DFT results

| Crystal | System | Method | Remark | Fermi level above the 4H-SiC VBM at which charge states +1 and 0 have equal formation energy [eV] | Fermi level above the 4H-SiC VBM at which charge states 0 and -1 have equal formation energy [eV] |
|---|---|---|---|---|---|
| interstitial H close to the interfaces between SiO₂ and both polar basal faces of 4H-SiC (model 3) | 1.7 Å into the 4H-SiC from interface 1, the Si face, (0001), of 4H-SiC against SiO2, bonded to 1 C at charge +1, bonded to 3 Si at charge -1 | TASK | one site in one model; a metastable level in HSE06; the same calculation in HSE06 missed its lab check | 2.21 | 1.19 |